Crystal  Symmetry  Theory  Result
HgC3NH4Cl2  P-1  r2SCAN meta-GGA  r2SCAN-calculated gap in the absence of spin-orbit effects 2.89 eV
Pd2SnTe  P21/c  r2SCAN meta-GGA  N(EF) with SOC 0.33 per eV per atom
Hg2NaRbBr6  R-3  r²SCAN+rVV10  volume 36 Å³/atom
InRu5Ta4  P4/mmm  r2SCAN meta-GGA  absorption cross section per unit volume of a small sphere in water from 400 to 700 nm 7.5 μm²/μm³; absorption cross section per unit volume of a small sphere in water from 700 to 1350 nm 5.6 μm²/μm³
Bi4Se3S3  Pmc21  r²SCAN+rVV10  bulk modulus divided by modulus of rigidity 2.11; vl 2.83 km/s; speed of sound (transverse waves) 1.52 km/s; average sound velocity 1.70 km/s; Debye characteristic temperature 170 K; minimum lattice thermal conductivity 0.37 W/(m·K)
LiHgRhF6  P-31c  r²SCAN shifted to the HSE06 gap  E_onset (direct absorption, α = 1/μm) 3.66 eV; calculated absorption onset energy minus bandgap 0.08 eV; E_onset (direct absorption, α = 10/μm) 3.75 eV; direct-transition absorption coefficient α(589 nm) 0.00 per μm; ideal PCE at 0.5 μm absorber thickness (direct transitions only) 0.7 %
CaSrLi4Si2O8  Pbcm  r2SCAN meta-GGA  minimum silicon–oxygen bond distance d_min 1.63 Å; minimum lithium–oxygen bond distance d_min 1.89 Å; minimum calcium–oxygen bond distance d_min 2.35 Å; minimum strontium–oxygen bond distance d_min 2.49 Å
ScHf4Rh5  P4/mmm  r2SCAN meta-GGA  wavelength of the reflectance dip 520 nm; reflectance at the local minimum of the reflection spectrum 29 %
CaY2Se4  Cmcm  HSE06 hybrid DFT  calculated smallest valence-to-conduction band separation at the same k-point 2.14 eV; calculated fundamental gap including spin–orbit effects 1.66 eV
SnZnPdRh  F-43m  r2SCAN meta-GGA  CIELAB lightness 69; CIELAB red-green coordinate a* -1; b* value 7; CIE 1976 a,b chroma 7
CeLi2TeO6  R-3  r2SCAN meta-GGA  volume 12 Å³/atom
RuNi2Zr3  P4/mmm  r2SCAN meta-GGA  Fermi-level density of states 0.77 per eV per atom